[PBEsol on HSE06 geometries] 2H-AlN, germanium–zinc defect pair (Ge_Al–Zn_Al), charge +1, spin 1/2, about C1 symmetry, nucleus: Zn with 4 N at 1.95 to 2.22 Å, part of the defect, 2.22 Å from the atom with the most spin (remark: the isotropic part lacks core polarization): isotropic ⁶⁷Zn hyperfine coupling a = -15.6 MHz, axial ⁶⁷Zn hyperfine coupling b (A∥ = a + 2b) = 7.89 MHz
[DFT-r2SCAN] α-Al2O3 [R-3c], C on Al's site next to a vacancy of O, net spin 0 μB at charge +3 and 1 μB at charge +2, in a metastable form at charge +2 (remark: it has rearranged away from the named sites; one charge is never the lowest (negative U); an unsure charge correction): mass-weighted displacement ΔQ between the charge states (+3/+2) = 1.88 amu^½ Å, largest displacement of an atom between the charge states (+3/+2) = 0.23 Å
[rev-vdW-DF2] Hf(HF)(NH)F(a) → Hf(NH)F(a) + HF(a), HfN(100), Hf/N termination (remark: freeing the products takes more than this barrier; a reactant or product has no intact minimum): Hf-F distance in the transition state (breaking bond) = 3.45 Å, magnitude of the transition state's imaginary frequency (rigid slab) = 46 cm-1, net Bader charge on the adsorbate in the transition state = -0.64 e, zero-point correction to the forward barrier = 0.00 eV
[DD-PBE0 on HSE06 geometries] monoclinic HfO₂, barium–barium defect pair (Ba_Hf–Ba_Hf), charge -1, spin 1/2, about C1 symmetry, nucleus: O with 1 O at 2.01 Å, 2 Hf at 2.01 to 2.32 Å and 2 Ba at 2.45 to 2.57 Å, part of the defect and with the most spin (remark: this charge is never the stable one): isotropic ¹⁷O hyperfine coupling a = -66.0 MHz, axial ¹⁷O hyperfine coupling b (A∥ = a + 2b) = -87.0 MHz, quadrupole coupling eQVzz/h of ¹⁷O = -8.17 MHz, net spin on the atom (in its Voronoi cell) = 0.531 electrons
[r2SCAN+rVV10] F-substituted fluorinated rutile GeO₂(110) (1.9 O/nm² replaced, 2 F per O, starting from 5.6 terminal and 5.6 bridge-bonded F/nm²), 1.07 nm² slab cell (remark: a rebuilt layer, which a real surface needn't reach; sensitive to the slab's thickness): number of broken back bonds in the cell = 8
[harmonic transition-state theory on rev-vdW-DF2] the reaction CH3O* → HCHO* + H* on Al-terminated Ni2Al3(10-11) (remark: this method missed its lab check on barriers; the saddle is mainly another motion than the bond's breaking): log10 of the forward rate constant in s⁻¹ (200 °C) = -2.7, log10 of the forward rate constant in s⁻¹ (300 °C) = 0.0, log10 of the forward rate constant in s⁻¹ (400 °C) = 2.0, log10 of the backward rate constant in s⁻¹ (300 °C, per site at unit coverages) = 0.5
[HISS] β-Ga₂O₃, zirconium–vacancy defect pair (Zr_Ga–V_Ga), 4-fold O-coordinated Ga site (mean distance 1.84 Å) and 4-fold O-coordinated Ga site (mean distance 1.84 Å), total magnetic moment 1 μB for q = +1 and 2 μB for q = 0, metastable configuration for q = +1 (remark: it has rearranged away from the named sites; one charge is never the lowest (negative U); may be a broken-symmetry spin state; its two charges lie on unlike sites; such values missed their lab check): vertical emission energy if radiative (electron capture at charge +1) = 2.93 eV
[DLPNO-CCSD(T)/CBS//B3LYP-D4 plus ωB97M-V/SMD solvation with no outer waters] the aqueous equilibrium [TiO(H2O)5]²⁺ + C2H6O2 ⇌ [TiO(C2H6O2)(H2O)3]²⁺ + 2 H2O, ligand, in any protonation state: ethylene glycol (remark: not checked against measurements, and ωB97M-V/SMD's mean absolute error on binding constants is 9.3 log units): log10 of the equilibrium constant at 25 °C = 1.3
[ωB97M-V/C-PCM//B3LYP-D4] Ge–N bond scission in GeF₃-NHGe(OH)₃ (oxidized Ge nitride surface cluster) by aqueous H₂O₂ with retention of the O–O bond, 1 M etchant, 3 more waters treated explicitly, associative channel (remark: this method missed its lab check; no saddle was found, so a constrained structure stands in for it): Gibbs energy of the sixth transition state relative to the separated reactants (Ge-N breaks, 25 °C) = 6.1 kJ/mol
[B2GP-PLYP-D3(BJ)//ωB97X-D3(BJ)] gas-phase dissociation BH(tBu)2 → B(tBu)2 + H (remark: not checked against measurements): bond dissociation energy at 0 K = 4.31 eV
[harmonic transition-state theory on optB88-vdW//rev-vdW-DF2] the reaction Mo(PhEt)2* → Mo(cyclo[C(CHCH3)CHCHCHCHCH])(PhEt)* + H* on Mo(321) precovered with 9.0 NH per nm², 1.67 nm² cell, PhEt: ethylbenzene (remark: the same calculation in rev-vdW-DF2 missed its lab check on clean surfaces' barriers; the layer rearranges into a higher form than its reference, and a lower one may exist; the search may have missed a lower arrangement of the layer; may be too fast, as any rise to the separated fragments isn't counted): log10 of the forward rate constant in s⁻¹ (200 °C) = -4.7, log10 of the forward rate constant in s⁻¹ (300 °C) = -1.9, log10 of the forward rate constant in s⁻¹ (400 °C) = 0.1, log10 of the reaction probability per collision from the gas (300 °C, if the layer doesn't block it) = -12.4
[ωB97M-V/C-PCM//B3LYP-D4] HCl-induced splitting of HfF₃-OHf(OH)₃ (HfO₂ model cluster) at its Hf–O bond under aqueous conditions, route starting with metal binding of the new group, in 1 M pre-associated etchant with 3 extra explicit solvent waters (remark: this method missed its lab check; includes the metal's uptake of water; the metal may hold too few waters; forms with a further bridge, which can be much lower, were left out): Gibbs energy of the reactant complex relative to the separated reactants (25 °C) = -164.3 kJ/mol, Gibbs energy of the first transition state relative to the separated reactants (Hf-Cl forms, 25 °C) = -124.3 kJ/mol, Gibbs energy of the intermediate relative to the separated reactants (with the bond whole and a new group other than water on the metal, 25 °C) = -206.9 kJ/mol, Gibbs energy of the second transition state relative to the separated reactants (Hf-O breaks, 25 °C) = -134.4 kJ/mol, Gibbs energy of the product complex relative to the separated reactants (25 °C) = -159.1 kJ/mol